Computed values

the aqueous cleavage of the Si-Si bond of Si(OH)3-SiH2CH3 (a cluster model of carbon-doped silicon) by OH⁻, 3 further explicit waters, etchant at 1 mol/L, an alternative to the lowest path found, associative path | ωB97M-V/C-PCM//B3LYP-D4 (remark: this method missed its lab check) | Gibbs energy barrier at 25 °C (largest rise from the reactants or any minimum reached first) 43.5 kJ/mol
the aqueous cleavage of the Si-C bond of SiF3-CH3 (a cluster model of a low-k organosilicate) by F⁻, 2 further explicit waters, etchant at 1 mol/L, associative path | LC-ωPBE-D3(BJ)/SMD//B3LYP-D4 (remark: this method missed its lab check) | Gibbs energy barrier at 25 °C (largest rise from the reactants or any minimum reached first) 127.2 kJ/mol | log10 of the Eyring rate per bond in s⁻¹ (25 °C, 1 mol/L of etchant) -9.5